r2SCAN+U gives NiHf2O5 (Cc) a net spin moment of 0.00 μB per atom.
r2SCAN meta-GGA gives Co2Pd5AlS2 (I4/mmm) a net spin moment of 0.31 μB per atom.
r2SCAN+U predicts that CuRuO3 (Im-3) has a net spin moment of 0.30 μB per atom.
r2SCAN meta-GGA predicts that AgPdNbO4 (Pmna) has a net spin moment of 0.00 μB per atom.
r2SCAN meta-GGA gives SrHfN2 (P4/nmm) a net spin moment of 0.00 μB per atom.
r2SCAN+rVV10 predicts that Si2CO2 (Pnma) has a net spin moment of 0.00 μB per atom.
r2SCAN meta-GGA predicts that SrMg2Ge (P42/mmc) (remark: the magnetic order is undecided) has a net spin moment of 0.09 μB per atom.
r2SCAN+rVV10 predicts that AsF3 (arsenic(III) fluoride) (Pnma) has a net spin moment of 0.00 μB per atom.
r2SCAN+rVV10 gives BeAl2SnN4 (Pmn21) a net spin moment of 0.00 μB per atom.
r2SCAN+U gives Mg9Mn6V5O20 (I-4m2) a net spin moment of 0.38 μB per atom.
r2SCAN meta-GGA gives BaCu3SbO5 (P2221) a net spin moment of 0.00 μB per atom.
r2SCAN meta-GGA predicts that Sr2LaAlO5 (Pbcm) has a net spin moment of 0.00 μB per atom.
r2SCAN meta-GGA gives Y2RuO5 (P42/m) a net spin moment of 0.00 μB per atom.
r2SCAN meta-GGA gives Sr2Mg3O5 (P-1) a net spin moment of 0.00 μB per atom.
r2SCAN+rVV10 gives ZrVTe4 (Pnma) a net spin moment of 0.35 μB per atom.
r2SCAN+U predicts that SrMnSO6 (P312) (remark: the magnetic order is undecided) has a net spin moment of 0.33 μB per atom.
r2SCAN+rVV10 gives SrI2Br4 (I4/mcm) a net spin moment of 0.00 μB per atom.
r2SCAN meta-GGA predicts that Zn2SiO4-III (Pnma) has a net spin moment of 0.00 μB per atom.
r2SCAN+rVV10 gives LaTiAs2 (P21/m) (remark: the magnetic order is undecided) a net spin moment of 0.21 μB per atom.
r2SCAN+rVV10 predicts that Be3Sb2P4 (P-1) has a net spin moment of 0.00 μB per atom.
r2SCAN+rVV10 predicts that CoGeS4 (C2/m) has a net spin moment of 0.00 μB per atom.
r2SCAN meta-GGA gives SrMn4Al2Ge4 (I4/mmm) a net spin moment of 0.00 μB per atom.
r2SCAN meta-GGA gives MnTe (manganese(II) telluride) (F-43m) a net spin moment of 0.00 μB per atom.
r2SCAN meta-GGA predicts that Co2N (dicobalt nitride) (P-4m2) has a net spin moment of 0.98 μB per atom.